Calculated properties

| Compound | Space group | Case | Method | Remark | Resistivity at 300 K [μΩ cm] |
|---|---|---|---|---|---|
| Zn2LaSi2 | P4/mmm | on the lattice of Mg2LaSi2 | PBEsol | - | 40 |
| orthorhombic TaMo2N3 | Amm2 | - | PBEsol | - | 37 |
| tetragonal ScPd5Si | P4/mmm | - | PBEsol | - | 7 |
| tetragonal SrIrNiP2 | I-4m2 | using the CaIrNiP2 cell parameters | r2SCAN | - | 57 |
| TaV2C2 | R-3m | - | r2SCAN | - | 17 |
| La3GaO | Pm-3m | - | PBEsol | - | 24 |
| tetragonal NbNiSi | I4/mmm | - | r2SCAN | - | 28 |
| NbGa3 | I4/mmm | +0.8% uniaxial strain along [001] | r2SCAN | doubtful | 25 |
| tetragonal MgRh2CuB | P4/mmm | using the MgRh2PtB cell parameters | r2SCAN | - | 48 |
| HfTaNbIr | F-43m | - | r2SCAN | - | 23 |
| cubic ZrMoW4 | F-43m | - | r2SCAN | - | 82 |
| cubic BaGa2 | Fd-3m | - | PBEsol | - | 41 |
| hexagonal dihafnium sulfide | P63/mmc | - | PBEsol | - | 42 |
| trigonal ZrTiRuN3 | P312 | - | PBEsol | doubtful | 140 |
| orthorhombic IrCo2Al3 | Cmmm | - | PBEsol | - | 5 |
| trigonal Hf2O | P-3m1 | - | r2SCAN | - | 22 |